At the PBEsol level, a (010)-oriented monoclinic SnGe₄Te₅ surface [Cm, No. 8] (4.2 Å thin film) shows a calculated E_gap of 0.36 eV.

At the HSE06@PBE level, monoclinic Ga₃In₃S₂Se₄ [Cm, No. 8] shows a calculated E_gap of 1.45 eV.

According to RPBE, the (110) surface plane of cubic BSb (boron antimonide) [F4̄3m, No. 216] (7.5 Å thin film) has a calculated E_gap of 0.37 eV.

At the PBE0@PBE level, a two-dimensional (2D) nanosheet of monoclinic BiSn₂Sb₃Te₈ [Pm, No. 6] (2 layers thick) shows a calculated E_gap of 1.05 eV.